Simulation summary

[DFT-r2SCAN] LaNi2Sn2 intermetallic (P21/m): 5d orbital population per La atom (occupied states) = 2.2, centroid of the occupied La 5d PDOS (EF = 0) = -2.44 eV, 4f orbital population per La atom (occupied states) = 0.2, centroid of the occupied La 4f PDOS (EF = 0) = -1.61 eV, 3d orbital population per Ni atom (occupied states) = 8.9, centroid of the occupied Ni 3d PDOS (EF = 0) = -1.75 eV